First-principles data

formula & case & theory & remark & Ga 1s BE shift (initial state only) vs. mean Ga BE of the defect-free film [eV] & initial-state Ga 1s core-level shift (CLS) from the same atom's binding energy in the pristine structure [eV] \\
\hline
amorphous Ga-Zn oxide (Ga:Zn = 5:1) & Ga atom (bonded to 5 O; 2.44 Å from the defect) at interstitial H (charge +1; as a hydroxyl; nearest metals Ga at 2.3 Å, Ga at 2.4 Å, Ga at 2.7 Å, Ga at 2.9 Å and Ga at 3.0 Å) & r2SCAN & not checked against measurements; a learned potential made the glass; without the cell's charged background, about 0.2 eV higher per unit of positive charge; with the core hole its sign may differ & 0.12 & 0.30 \\
amorphous 1:1:2 indium-gallium-zinc oxide & Ga atom (bonded to 4 O; 3.19 Å from the defect) at an O vacancy holding one H (charge +1; as H on metal; the missing O was bonded to 2 Ga and 1 Zn; nearest metals Ga at 1.8 Å, Zn at 2.2 Å, Ga at 2.9 Å, Zn at 3.1 Å and Zn at 3.2 Å) & r2SCAN & not checked against measurements; a learned potential made the glass; includes a lasting rearrangement of the glass; without the cell's charged background, about 0.2 eV higher per unit of positive charge; with the core hole its sign may differ & -0.12 & -0.05 \\
amorphous In-Ga oxide (In:Ga = 1:2) & Ga atom (bonded to 5 O; 3.53 Å from the defect) at interstitial H (charge +1; as a hydroxyl; nearest metals Ga at 2.4 Å, In at 2.6 Å, Ga at 3.1 Å, Ga at 3.2 Å and In at 3.2 Å) & r2SCAN & not checked against measurements; a learned potential made the glass; includes a lasting rearrangement of the glass; without the cell's charged background, about 0.2 eV higher per unit of positive charge; with the core hole its sign may differ & -0.03 & 0.09 \\
amorphous 2:3:1 indium-gallium-zinc oxide & Ga atom (bonded to 4 O; to 5 O without the defect; 3.99 Å from the defect) at an O vacancy (charge +2; the missing O was bonded to 1 In and 2 Ga; nearest metals Ga at 1.9 Å, Ga at 2.3 Å, In at 2.5 Å, In at 3.0 Å and Ga at 3.2 Å) & r2SCAN & not checked against measurements; a learned potential made the glass; without the cell's charged background, about 0.2 eV higher per unit of positive charge; with the core hole its sign may differ & 0.40 & 0.27 \\
amorphous In-Ga-Zn oxide (In:Ga:Zn = 1:4:1) & Ga atom (bonded to 4 O; 3.61 Å from the defect) at an O vacancy (charge +2; the missing O was bonded to 2 Ga and 1 Zn; nearest metals Ga at 2.3 Å, Zn at 2.4 Å, Ga at 2.6 Å, Ga at 3.5 Å and Ga at 3.6 Å) & r2SCAN & not checked against measurements; a learned potential made the glass; without the cell's charged background, about 0.2 eV higher per unit of positive charge; with the core hole its sign may differ & -0.03 & -0.04 \\
amorphous Ga-Zn oxide (Ga:Zn = 1:5) & Ga atom (bonded to 4 O; 3.80 Å from the defect) at an O vacancy (charge 0; the missing O was bonded to 1 Ga and 3 Zn; nearest metals Ga at 1.6 Å, Zn at 1.7 Å, Zn at 2.6 Å, Zn at 2.8 Å and Ga at 3.2 Å) & r2SCAN & not checked against measurements; a learned potential made the glass; with the core hole its sign may differ & 0.22 & 0.06 \\
amorphous In-Ga oxide (In:Ga = 1:5) & Ga atom (bonded to 5 O; 3.26 Å from the defect) at an O vacancy (charge 0; the missing O was bonded to 3 Ga; nearest metals Ga at 1.5 Å, Ga at 1.6 Å, Ga at 2.1 Å, Ga at 3.3 Å and Ga at 3.4 Å) & r2SCAN & not checked against measurements; a learned potential made the glass; with the core hole its sign may differ & -0.27 & 0.01 \\
amorphous In-Ga-Zn oxide (In:Ga:Zn = 3:2:1) & Ga atom (neighbours O at 1.83, 1.83 and 1.84 Å; H at 1.57 Å; nearest metal Ga at 2.96 Å; 1.57 Å from the defect) at interstitial H (charge -1; as H on metal; nearest metals Ga at 1.6 Å, Zn at 1.8 Å, Ga at 2.9 Å, Ga at 3.2 Å and In at 3.4 Å) & r2SCAN & not checked against measurements; a learned potential made the glass; usually not the lowest form at this charge; without the cell's charged background, about 0.2 eV higher per unit of positive charge; with the core hole its sign may differ & -0.06 & -0.02 \\
amorphous 2:1:2 indium-gallium-zinc oxide & Ga atom (bonded to 4 O; 3.57 Å from the defect) at an O vacancy with one H 3.5 Å away (charge -1; as H on metal; the missing O was bonded to 1 In, 1 Ga and 1 Zn; the metals nearest to the vacant site are Zn at 1.7 Å, In at 1.9 Å, In at 2.4 Å, Zn at 3.3 Å and In at 3.4 Å) & r2SCAN & not checked against measurements; a learned potential made the glass; it may ionize in a larger cell; metals trap two of the electrons, and in HSE06 such forms are almost never as stable as charge +1; without the cell's charged background, about 0.2 eV higher per unit of positive charge; with the core hole its sign may differ & -0.63 & -0.02 \\
amorphous 1:3:2 indium-gallium-zinc oxide & Ga atom (bonded to 4 O; 3.68 Å from the defect) at an O vacancy with one H 2.5 Å away (charge -1; as H on metal; the missing O was bonded to 2 In, 1 Ga and 1 Zn; the metals nearest to the vacant site are In at 1.8 Å, In at 1.9 Å, Ga at 2.3 Å, Zn at 2.5 Å and Zn at 3.7 Å) & r2SCAN & not checked against measurements; a learned potential made the glass; metals trap two of the electrons, and in HSE06 such forms are almost never as stable as charge +1; without the cell's charged background, about 0.2 eV higher per unit of positive charge; with the core hole its sign may differ & 0.32 & 0.22 \\
amorphous ternary oxide containing gallium and zinc in a mole ratio of 1 to 1 & Ga atom (bonded to 4 O; 2.73 Å from the defect) at an O vacancy (charge +2; the missing O was bonded to 2 Ga and 1 Zn; nearest metals Ga at 1.7 Å, Ga at 2.0 Å, Zn at 2.3 Å, Ga at 2.6 Å and Ga at 2.7 Å) & r2SCAN & not checked against measurements; a learned potential made the glass; without the cell's charged background, about 0.2 eV higher per unit of positive charge; with the core hole its sign may differ & 0.32 & 0.18 \\
amorphous Ga-Zn oxide (Ga:Zn = 1:2) & Ga atom (bonded to 4 O; 2.85 Å from the defect) at interstitial H (charge +1; as a hydroxyl; nearest metals Ga at 2.4 Å, Zn at 2.5 Å, Zn at 2.6 Å, Zn at 2.8 Å and Ga at 2.9 Å) & r2SCAN & not checked against measurements; a learned potential made the glass; includes a lasting rearrangement of the glass; without the cell's charged background, about 0.2 eV higher per unit of positive charge; with the core hole its sign may differ & 0.11 & 0.02 \\
amorphous ternary oxide containing gallium and zinc in a mole ratio of 2 to 1 & Ga atom (bonded to 5 O; 3.05 Å from the defect) at interstitial H (charge -1; as H on metal; nearest metals Zn at 1.6 Å, Ga at 1.9 Å, Ga at 2.9 Å, Ga at 2.9 Å and Ga at 3.0 Å) & r2SCAN & not checked against measurements; a learned potential made the glass; usually not the lowest form at this charge; without the cell's charged background, about 0.2 eV higher per unit of positive charge; with the core hole its sign may differ & 0.12 & -0.18 \\
amorphous 1:2:1 indium-gallium-zinc oxide & Ga atom (bonded to 4 O; 3.70 Å from the defect) at interstitial H (charge -1; as H on metal; nearest metals Zn at 1.6 Å, Zn at 1.8 Å, Zn at 2.9 Å, In at 3.3 Å and Ga at 3.5 Å) & r2SCAN & not checked against measurements; a learned potential made the glass; usually not the lowest form at this charge; includes a lasting rearrangement of the glass; without the cell's charged background, about 0.2 eV higher per unit of positive charge; with the core hole its sign may differ & -0.32 & -0.04 \\
Ga$_{2}$O$_{3}$ with an amorphous structure & Ga atom (bonded to 5 O; 3.77 Å from the defect) at an O vacancy holding one H (charge -1; as H on metal; the missing O was bonded to 3 Ga; nearest metals Ga at 1.4 Å, Ga at 1.5 Å, Ga at 2.6 Å, Ga at 2.8 Å and Ga at 3.4 Å) & r2SCAN & not checked against measurements; a learned potential made the glass; the structure isn't a minimum in HSE06; metals trap two of the electrons; without the cell's charged background, about 0.2 eV higher per unit of positive charge; with the core hole its sign may differ & -0.13 & -0.01 \\
amorphous 3:1:1 indium-gallium-zinc oxide & Ga atom (bonded to 5 O; 3.82 Å from the defect) at an O vacancy holding two H (charge 0; as two H on metals; the missing O was bonded to 1 In and 2 Ga; nearest metals Ga at 2.0 Å, Ga at 2.2 Å, In at 2.7 Å, In at 3.4 Å and In at 3.6 Å) & r2SCAN & not checked against measurements; a learned potential made the glass; with the core hole its sign may differ & 0.04 & 0.04 \\
amorphous 4:2:3 indium-gallium-zinc oxide & Ga atom (with a share of the trapped electrons; neighbours O at 1.90, 1.94 and 1.99 Å; nearest metal Zn at 2.68 Å; 1.66 Å from the defect) at an O vacancy holding one H (charge -1; as H on metal; the missing O was bonded to 1 In, 1 Ga and 2 Zn; nearest metals Zn at 1.6 Å, Ga at 1.7 Å, Zn at 2.0 Å, In at 2.6 Å and Zn at 3.2 Å) & r2SCAN & not checked against measurements; a learned potential made the glass; it may ionize in a larger cell; metals trap two of the electrons, and in HSE06 such forms are almost never as stable as charge +1; without the cell's charged background, about 0.2 eV higher per unit of positive charge; with the core hole its sign may differ & 0.19 & -0.34 \\
amorphous 4:1:1 indium-gallium-zinc oxide & Ga atom (bonded to 6 O; to 5 O without the defect; 2.66 Å from the defect) at interstitial H (charge +1; as a hydroxyl; nearest metals Ga at 2.7 Å, In at 2.7 Å, In at 2.8 Å, In at 2.9 Å and In at 3.0 Å) & r2SCAN & not checked against measurements; a learned potential made the glass; includes a lasting rearrangement of the glass; without the cell's charged background, about 0.2 eV higher per unit of positive charge; with the core hole its sign may differ & 0.45 & 0.22 \\
amorphous phase of InGaZnO$_{4}$ (3 K/ps quench) & Ga atom (bonded to 5 O; to 4 O without the defect; 2.50 Å from the defect) at an O vacancy (charge +2; the missing O was bonded to 2 In and 1 Ga; nearest metals In at 2.0 Å, Ga at 2.1 Å, Ga at 2.5 Å, In at 2.7 Å and Ga at 3.3 Å) & r2SCAN & not checked against measurements; a learned potential made the glass; without the cell's charged background, about 0.2 eV higher per unit of positive charge; with the core hole its sign may differ & 0.25 & 0.00 \\
amorphous ternary oxide containing indium and gallium in a mole ratio of 3 to 1 & Ga atom (bonded to 4 O; 3.45 Å from the defect) at an O vacancy (charge 0; the missing O was bonded to 2 In and 2 Ga; nearest metals Ga at 1.7 Å, In at 2.3 Å, Ga at 2.4 Å, In at 2.5 Å and Ga at 3.5 Å) & r2SCAN & not checked against measurements; a learned potential made the glass; the structure isn't a minimum in HSE06; it may ionize in a larger cell; with the core hole its sign may differ & 0.43 & 0.16 \\
amorphous In-Ga-Zn oxide (In:Ga:Zn = 3:1:2) & Ga atom (bonded to 4 O; 3.06 Å from the defect) at interstitial H (charge +1; as a hydroxyl; nearest metals Zn at 2.3 Å, Zn at 2.5 Å, Zn at 2.8 Å, Ga at 3.1 Å and Zn at 3.1 Å) & r2SCAN & not checked against measurements; a learned potential made the glass; without the cell's charged background, about 0.2 eV higher per unit of positive charge; with the core hole its sign may differ & 0.03 & 0.02 \\